Calculated properties

formula & symmetry & functional & result \\
\hline
Mg2SeS & P3m1 & r2SCAN+SOC & SO split-off energy 0.30 eV; energy separation of the spin-split valence bands 0.00 meV; conduction band spin-splitting energy 0.00 meV \\
K$_3$SbTe$_4$ & I$\bar{4}$3m, no. 217 & r2SCAN+SOC & SO split-off energy 0.53 eV; energy separation of the spin-split valence bands 4 meV; conduction band spin-splitting energy 0.00 meV \\
Mg$_4$GeSi & P4/mmm, no. 123 & r2SCAN+SOC & SO split-off energy 0.11 eV; energy separation of the spin-split valence bands 0.00 meV; valence-band spin-splitting strength α$_v$ 0.00 eV Å; conduction band spin-splitting energy 0.00 meV; CB spin-splitting coefficient α 0.00 eV Å \\
LiIn3As2Se2 & P-4m2 & r2SCAN+SOC & SO split-off energy 0.33 eV; energy separation of the spin-split valence bands 0.00 meV; valence-band spin-splitting strength α$_v$ 0.17 eV Å; conduction band spin-splitting energy 0.00 meV \\
NaLi2Bi & Fm-3m & r2SCAN+SOC & SO split-off energy 1.99 eV; energy separation of the spin-split valence bands 0.00 meV; valence-band spin-splitting strength α$_v$ 0.00 eV Å; conduction band spin-splitting energy 0.00 meV; CB spin-splitting coefficient α 0.00 eV Å \\
MgGa2Te3Se & P1 & r2SCAN+SOC & SO split-off energy 0.73 eV; energy separation of the spin-split valence bands 18 meV; valence-band spin-splitting strength α$_v$ 0.31 eV Å; conduction band spin-splitting energy 14 meV; CB spin-splitting coefficient α 0.33 eV Å \\
Cu$_2$Al$_2$Te$_3$S & C2, no. 5 & r2SCAN+SOC & SO split-off energy 0.35 eV; energy separation of the spin-split valence bands 6 meV; valence-band spin-splitting strength α$_v$ 0.34 eV Å; conduction band spin-splitting energy 5 meV; CB spin-splitting coefficient α 0.22 eV Å \\
gamma-Ag$_2$WO$_4$ & - & r2SCAN+SOC & SO split-off energy 0.081 eV; energy separation of the spin-split valence bands 0.00 meV; valence-band spin-splitting strength α$_v$ 0.00 eV Å; conduction band spin-splitting energy 0.00 meV; CB spin-splitting coefficient α 0.00 eV Å \\
SrCu2Se2 & P-3m1 & r2SCAN+SOC & SO split-off energy 0.14 eV; energy separation of the spin-split valence bands 0.00 meV; valence-band spin-splitting strength α$_v$ 0.00 eV Å; conduction band spin-splitting energy 0.00 meV; CB spin-splitting coefficient α 0.00 eV Å \\
LiCu$_3$ZrS$_4$ & P$\bar{4}$3m, no. 215 & r2SCAN+SOC & SO split-off energy 0.060 eV; energy separation of the spin-split valence bands 0.00 meV; conduction band spin-splitting energy 0.00 meV \\
TiRhAs & F$\bar{4}$3m, no. 216 & r2SCAN+SOC & SO split-off energy 0.14 eV; energy separation of the spin-split valence bands 0.00 meV; conduction band spin-splitting energy 0.00 meV \\
KBaIrH$_6$ & F$\bar{4}$3m, no. 216 & r2SCAN+SOC & SO split-off energy 0.58 eV; energy separation of the spin-split valence bands 0.00 meV; conduction band spin-splitting energy 5 meV; CB spin-splitting coefficient α 0.14 eV Å \\